Simulation summary

Si2N2O (space group Cmc21), vacancy of O next to interstitial H, charge -2, spin 1/2, about C1 symmetry, nucleus: H with 1 Si at 1.56 Å, part of the defect, 1.56 Å from the atom with the most spin | DD-PBE0 on HSE06 geometries | isotropic component of the ¹H hyperfine tensor: -20.5 MHz | ¹H anisotropic hyperfine constant b (A∥ = a + 2b): -3.62 MHz | Voronoi atomic spin population ρ: 0.043 electrons
beta-Si3N4 (space group P63/m, hexagonal), complex formed by a hydrogen interstitial defect and substitutional boron on the silicon site, charge -1, spin 1/2, about C1 symmetry, nucleus: H with 3 N at 2.35 to 2.50 Å and 2 Si at 2.57 to 2.63 Å, part of the defect and with the most spin | HSE06 (remark: this charge is never the stable one) | isotropic component of the ¹H hyperfine tensor: 1355 MHz | ¹H anisotropic hyperfine constant b (A∥ = a + 2b): -1.25 MHz | Voronoi atomic spin population ρ: 0.799 electrons | site-projected net spin of s character (PAW sphere): 0.362 electrons | net p-electron spin within the atom's projector augmented-wave sphere: 0.001 electrons
c-Si, complex formed by a hydrogen interstitial defect and substitutional carbon, charge 0, spin 1/2, about C3v symmetry, nucleus: H with 1 C at 1.12 Å, part of the defect, 2.14 Å from the atom with the most spin | DD-PBE0 on HSE06 geometries | isotropic component of the ¹H hyperfine tensor: -20.1 MHz | ¹H anisotropic hyperfine constant b (A∥ = a + 2b): 15.7 MHz | Voronoi atomic spin population ρ: 0.120 electrons
4H-SiC, complex formed by a hydrogen interstitial defect and substitutional phosphorus on the silicon site, 4H polytype, charge +1, spin 1/2, on the hexagonal site of Si, about C3v symmetry, nucleus: H with 1 C at 1.09 Å and 1 P at 1.75 Å, part of the defect, 1.75 Å from the atom with the most spin | PBEsol on HSE06 geometries (remark: this charge is never the stable one) | isotropic component of the ¹H hyperfine tensor: -1.21 MHz | ¹H anisotropic hyperfine constant b (A∥ = a + 2b): 11.7 MHz | Voronoi atomic spin population ρ: 0.038 electrons